LDA gives a neutral S vacancy (next to 4 Zn) in Cd2Zn4S3Te3 (P3m1) (48-atom cell, from the pure elements) (remark: doubtful: it includes the strain energy of another functional's geometry) a formation enthalpy of 3.51 eV.